* transition state of the gas-phase oxidative addition Rh(hfac)(CO)2 + CH3OH → RhH(CH3O)(hfac)(CO)2, singlet path; hfac: hexafluoroacetylacetonate: ωB97X-D3(BJ) breaking O–H bond length 1.48 Å, MBO of the breaking O–H bond 0.29, distance between the Rh and O atoms of the bond being made 2.03 Å, Mayer bond order (MBO) of the Rh–O bond being formed 0.54, distance between the Rh and H atoms of the bond being made 1.57 Å, Mayer bond order (MBO) of the Rh–H bond being formed 0.67